r²SCAN-D4//ωB97X-D3(BJ) predicts that the gas-phase DEA reaction TiClBr2 + e⁻ → TiClBr + Br⁻ (remark: not checked against measurements) has a thermochemical reaction threshold ΔE(0 K) of 0.71 eV.
DD-r²SCAN gives the point defect C_Si in beta-silicon nitride (in its lowest form at each charge) (remark: not checked against measurements) a lowest principal value of the force dipole tensor at defect charge q = -2, Fermi level at the top of the valence band (positive when it dilates the crystal) of -8.5 eV, an elastic dipole P_mid (intermediate eigenvalue, positive for outward expansion of the crystal), charge -2, E_F = VBM of -6.8 eV and a maximum principal elastic dipole, charge -2, E_F − E_VBM = 0 (positive for expansion) of 6.9 eV.